Calculated properties

| Crystal | Space group | System | Theory | Electronic density of states near the Fermi level (within about 0.4 eV) [states/eV per atom] |
|---|---|---|---|---|
| Pt5Se6Te4 | P-1 | neutral Pt-on-Te antisite (site 1 of 2), 30-atom cell | r2SCAN+rVV10 | 0.246 |